Within LDA (SIESTA, on a learned potential's structure, single-ζ), a (11$\bar{2}$2) grain boundary in Ru with a vacancy at the expanded site is found to have a RA of 0.6115 fΩ m². Sb in a void of the film (site 3, with 4 Ti, 3 Ge and 3 Si as neighbours) at a contact of amorphous Ti0.50(Si,Ge)0.50 on Si0.5Ge0.5, sample 17 was studied in HSE06 + SOC, where its segregation energy relative to the bulk equals -1.88 eV and its change in electron Schottky barrier height equals -0.0137 eV. a-Ti$_{0.50}$(Si,Ge)0.50/Si$_{0.5}$Ge$_{0.5}$ contact sample 4 with interstitial S in the film (site 3, neighbors: 1 Ti, 3 Ge, 2 Si) was studied in PET-MAD (a learned potential, unrelaxed), where its segregation energy relative to the bulk equals 1.75 eV. Within r2SCAN (VASP, relaxed), oxygen migration along the Si⁰–Si³⁺–O pathway in model E of the interface between (111) silicon and SiO$_{2}$ (entry 33, with Si–Si distance 2.43 Å and Si–O–Si angle 131°) is found to have a final-state energy relative to the initial state of the hop of 6.57 eV and a migration barrier E$_{m}$ of 6.81 eV. a clean Σ9(221) boundary in molybdenum was studied in r2SCAN, where its interfacial energy of the grain boundary equals 2.27 J/m^2, its grain boundary excess volume equals 0.272 Å and its RA equals 0.8632 fΩ m². Within PET-MAD (a learned potential, grain ang: 16, relaxed ang: 12), a Σ5(210) grain boundary in Cu with S in hole 1 is found to have a segregation energy normalized by the number of defects of -1.02 eV and a grain boundary excess volume of 1.27 Å. B_Si at the a-Ti$_{0.50}$Si$_{0.50}$/Si contact (plane 5, site 1, 4 Si neighbours, sample 23) was studied in r2SCAN (VASP, relaxed), where its segregation energy relative to the bulk equals -0.313 eV, its change in electron Schottky barrier height equals 0.866 eV and its ΔV (doped − undoped) equals -11.3 Å³. Within kinetic Monte Carlo on r2SCAN (VASP), atomic oxygen on the W(110) surface following a 1000 L O$_{2}$ exposure at 250 K is found to have an oxygen coverage of 0.99 ML. Within HSE06 + SOC, the phosphorus atom replacing germanium at site 4 (atomic plane 3, 4 Si in the first coordination shell) in sample 2 of the junction between Si$_{0.5}$Ge$_{0.5}$ and amorphous Ti$_{0.50}$(Si,Ge)0.50 is found to have a segregation energy relative to the bulk of -0.29 eV and a change in electron Schottky barrier height of -0.210 eV. an amorphous Ti$_{0.50}$Si$_{0.50}$ contact on Si (sample 15) with Ga in place of the Si atom at site 11 in the film (adjacent to 6 Ti and 3 Si) was studied in PET-MAD (a learned potential, unrelaxed), where its segregation energy relative to the bulk equals 0.0554 eV. Within PET-MAD (a learned potential), a Σ5(310) grain boundary in Mo with C at interstitial site 3, substitutional C at the expanded site and substitutional O at the compressed site is found to have a segregation energy normalized by the number of defects of -0.954 eV and a grain boundary excess volume of 1.67 Å. Within RPA (GPAW), O/Ni(111) (ε = -2.5%) is found to have an O adatom adsorption energy (1/4 ML) of -1.75 eV. the C jump along CH$_{2}$–Si(IV)–CH$_{2}$, with CH$_{2}$ substituted for O, in model D of the SiO$_{2}$/Si(110) interface (around site 32, Si–O–Si bond angles 158° and 128°) was studied in PET-MAD (a learned potential), where its final-state energy relative to the initial state of the hop equals 4.33 eV and its migration barrier E$_{m}$ equals 4.60 eV. In_Si at the a-Ti$_{0.50}$Si$_{0.50}$/Si contact (sample 10, plane 1, site 1, neighbours: 1 Ti, 4 Si) was studied in a tunnelling model on r2SCAN (VASP, relaxed, k points: 4, spin orbit: False), where its log₁₀ of contact resistivity ρ$_{c}$ in Ω-cm² equals -8.70. Within r2SCAN (VASP, relaxed, spin orbit: False), an amorphous Ti$_{0.50}$Si$_{0.50}$ contact on Si (sample 4) with Sb in place of the Si atom at site 2 in the film (adjacent to 5 Ti and 2 Si) is found to have a segregation energy relative to the bulk of -1.21 eV, a change in electron Schottky barrier height of 0.0319 eV and a ΔV (doped − undoped) of 9.84 Å³.